{"compound": "AlN", "space_group": "Fm-3m", "method": "MN12-L", "average electron effective mass [m_e]": 0.36}